Calculated properties

Formula & System & Theory & Remark & Areal density of N-H bonds [per nm²] & Shortest length of N-H bonds [Å] & Mean length of N-H bonds [Å] \\
\hline
wurtzite AlN(0001) film sandwiched between two Pt(111) electrodes under short-circuit boundary conditions & 8 cation planes thick, fcc Pt strained to fit the film, abrupt single-domain model, with 1/3 H added for each outermost cation at its top interface, polarized away from the top interface, at the interface that the polarization points away from & r²SCAN+rVV10 & not checked against measurements; an electrode reconstructed & 4.0 & 1.04 & 1.04 \\